the gas-phase dissociative electron attachment e⁻ + SeMe(OSiMe3) → SeMe + OSiMe3⁻; PBE0-D3(BJ)//ωB97X-D3(BJ) (remark: not checked against measurements); thermochemical threshold energy at 0 K -0.04 eV
substitutional Ta atom in the top layer of Ru(10-11); RPBE on rescaled rev-vdW-DF2 geometries (remark: the same calculation in rev-vdW-DF2 missed its lab check on pure metals); substitution energy (Ta taken from solid Ta, Ru returned to solid Ru) -0.81 eV; segregation energy (from the like site 4.4 Å deep, negative if this site is favored) -0.06 eV
NiAl (nickel monoaluminide) (Pm-3m), vanadium diffusing by the vacancy mechanism, replacing nickel, with a nickel-site vacancy as its partner; r²SCAN; Bader charge of V (in the lowest state) 0.07 e; magnetic moment of V (in the lowest state) 2.01 μB; relaxation volume (in the lowest state) 3.4 Å³; shortest V-Al distance (in the lowest state) 2.56 Å; shortest V-Ni distance (in the lowest state) 2.83 Å
tungsten-doped Ga2O3 in the α (R-3c) phase (W on 6.25% of Ga sites, 2.6×10²¹ W atoms per cm³), periodic neutral impurities, r2SCAN lattice of the undoped host, spin-orbit coupling neglected; LAK on r2SCAN geometries (remark: not checked against measurements; one dopant per cell can't show mixed charge states); number of free carriers per dopant in the host's bands 0.00
gas-phase conversion of SiHCl2CH3 to SiHCl3 via protonolysis by HCl with release of CH4; transition-state theory with Eckart tunneling on PBE0-D3(BJ)//ωB97X-D3(BJ) (remark: the same calculation in ωB97M-V missed its lab check on rates); log10 of the rate constant in cm³ molecule⁻¹ s⁻¹ (100 °C, high-pressure limit) -37.2; log10 of the rate constant in cm³ molecule⁻¹ s⁻¹ (200 °C, high-pressure limit) -32.1; log10 of the rate constant in cm³ molecule⁻¹ s⁻¹ (300 °C, high-pressure limit) -28.8; log10 of the rate constant in cm³ molecule⁻¹ s⁻¹ (400 °C, high-pressure limit) -26.5
amorphous In-Ga-O with In:Ga = 2:1, 15 O atoms (those within 4 Å of the defect) at an O vacancy holding two H (charge 0; as two H on metals; the missing O was bonded to 1 In and 2 Ga; nearest metals Ga at 1.9 Å, Ga at 2.0 Å, In at 2.5 Å, In at 3.1 Å and In at 3.3 Å); r²SCAN (remark: not checked against measurements; a learned potential made the glass); mean initial-state O 1s binding-energy shift (relative to the same atoms without the defect) 0.01 eV
amorphous SiO2 with 4.1 OH per nm², band of the Si-O stretch of O bonded to Hf and Si (mixed with the Hf-O stretch of O bonded to Hf and Si; one mode per cell) at the reacting site before the step O-H* + O-HfI3* → (O)2HfI2* + HI (earlier: HfI4 binds at O-H and loses I as HI), 1.5 nm² cell; GGA-PBEsol (remark: such values missed their lab check in r2SCAN+rVV10; one small patch, and a learned potential made the glass); harmonic wavenumber 1053 cm-1
ZrSiO4 (I41/amd), Mn migration by the interstitial mechanism, path: the lowest for long-range travel along one line, charge 0; GGA-PBEsol (remark: not a true saddle in this method; the supercell may bias an open shell's anisotropy; an unconfirmed saddle; not checked against measurements); slope of the migration barrier with tensile biaxial strain in the (001) plane 13 meV/%; slope of the migration barrier with tensile strain under uniaxial stress along [100] (minimum over orientations) -6 meV/%; slope of the migration barrier with tensile strain under uniaxial stress along [100] (maximum over orientations) 19 meV/%
monoclinic hafnia (P2_1/c), Li–Lu defect pair (Li_i–Lu_Hf), +1 charge state, S = 1/2, symmetry close to C1; r2SCAN on HSE06 geometries; net spin on all the Hf atoms -0.05 electrons; net spin on all the Li atoms 0.00 electrons; net spin on all the Lu atoms 0.01 electrons; net spin on all the O atoms 1.04 electrons
Si(110):F with one F per top Si, etch step (*Si)SiF3 + Cl(g) → *Si• + SiClF3(g) (Cl• breaking the last Si-Si back bond; once the site has reacted with 2 F2), surface area of 1.25 nm² per cell; HSE06-D3(BJ)//r2SCAN+rVV10 with a ωB97M-V cluster correction (remark: not checked against measurements; without the halogen atom's spin-orbit coupling); adsorption energy before reaction (negative if bound) -0.11 eV
NiSi2 (nickel disilicide) (Fm-3m), one F atom captured by the Ni monovacancy, F with 2 NN Si, one host atom moved: Si_Si → Si_Ni; RPBE on rescaled r2SCAN geometries (remark: not checked against measurements); binding energy of interstitial F to the vacancy (positive if they attract, without zero-point energy) 0.81 eV; binding energy of interstitial F to the vacancy (positive if they attract, with zero-point energy from r2SCAN) 0.79 eV
PH3 on clean tetragonal SrTiO3(001) with an outermost TiO2 layer, coverage 0.83 × 10¹⁴ cm⁻², molecular state; HSE06-D3//r2SCAN+rVV10 (remark: not checked against measurements; the real surface's reconstruction is left out); adsorption energy (negative if bound) -0.83 eV
polar tetragonal (P4mm) PbZr0.5Ti0.5O3(001) slab between the (001) faces of two short-circuited iridium electrodes, 17 cation planes thick, ending in (Zr,Ti)O2, ordered alloy, fcc Ir strained to fit the film, abrupt single-domain model, at the interface that the polarization points toward; r2SCAN+rVV10 (remark: not checked against measurements); areal density of contacts from the film's Zr to the electrode's Ir 15.7 per nm²; shortest length of contacts from the film's Zr to the electrode's Ir 2.79 Å; mean length of contacts from the film's Zr to the electrode's Ir 2.99 Å
β-gallium(III) oxide, Si–Li defect pair (Si_Ga–Li_Ga), charge 0, spin 1/2, on the Ga site with 4 O at a mean 1.84 Å and the Ga site with 4 O at a mean 1.84 Å, about C1 symmetry, nucleus: Ga with 4 O at 1.81 to 1.89 Å, 1.89 Å from the atom with the most spin; PBEsol on HSE06 geometries; quadrupole coupling eQVzz/h of ⁶⁹Ga -20.8 MHz; net spin on the atom (in its Voronoi cell) -0.004 electrons
bare Mo(110), S atom (bonded to 4 Mo of the surface) of reacted SO2 (split into 2 × O (on Mo) and S (on Mo)), coverage 0.89 per nm²; RPBE ΔSCF on r2SCAN+rVV10 geometries (remark: other products may be lower); core-level S 2p3/2 binding energy (from the Fermi level, calibrated to one measured line) 161.62 eV
amorphous In-Ga-Zn oxide (In:Ga:Zn = 2:1:3), O atom (bonded to 3 In and 1 Zn; 2.96 Å from the defect) at an O vacancy (charge 0; the missing O was bonded to 1 Ga and 2 Zn; nearest metals Ga at 1.4 Å, Zn at 1.5 Å, Zn at 2.1 Å, Zn at 3.1 Å and In at 3.5 Å); r²SCAN (remark: such values missed their lab check; a learned potential made the glass; the sign means little, as η is near 1); quadrupole coupling C_Q of ¹⁷O 3.14 MHz; field-gradient asymmetry η 0.92